Calculated properties

At the GFN1-xTB (tight binding) level, NbW3S8 (Pmm2) (at 8 GPa) shows an average volume per atom of 15 Å^3/atom.
At the r2SCAN meta-GGA level, ThNi2Ge2 (I4/mmm, tetragonal) (+1.5% isotropic strain within the (001) plane) shows an average volume per atom of 17 Å^3/atom.
According to MACE-MPA-0 (machine-learned potential), Nb3WO8 (P2/m) (at 20 GPa) has an average volume per atom of 11 Å^3/atom.
According to RPBE, ZnSeO4 (Cmcm, orthorhombic) has an average volume per atom of 13 Å^3/atom.
According to PET-OMat-S (machine-learned potential), InGaSb2 (P3m1) has an average volume per atom of 33 Å^3/atom.
At the CHGNet 0.3.0 (machine-learned potential) level, Co3Pt2Ni3 (P-4m2, tetragonal) (+1% isotropic strain within the (001) plane) shows an average volume per atom of 12 Å^3/atom.
At the MACE-MPA-0 (machine-learned potential) level, LaAlTa2O8 (C2, monoclinic) (+1% isotropic strain within the (100) plane) shows an average volume per atom of 14 Å^3/atom.
At the DFT (PBE) level, Pd2LiBi (Fm-3m, cubic) shows an average volume per atom of 18 Å^3/atom.
According to DFT (PBEsol), Cs2PbSnI6 (P4/m, tetragonal) (-2% isotropic strain within the (001) plane) has an average volume per atom of 45 Å^3/atom.
According to PET-OMat-S (machine-learned potential), ScRe5Sn2C2 (I4/mmm, tetragonal) has an average volume per atom of 15 Å^3/atom.
According to PET-OMAD-S (machine-learned potential), Cd7SeTe6 (R-3m, rhombohedral) has an average volume per atom of 26 Å^3/atom.
According to GFN1-xTB (tight binding), Bi3SbTe6 (Pm) has an average volume per atom of 30 Å^3/atom.